Pt diffusion along the Σ9 (221)[1-10] symmetric tilt grain boundary in fcc Cu was studied in RPBE (remark: the same calculation in r2SCAN missed its lab check), where its Q = E_f + E_m along [1-10] (E_f = 0 if no defect must form) equals 0.93 eV and its Q = E_f + E_m along [11-4] (E_f = 0 if no defect must form) equals 0.93 eV.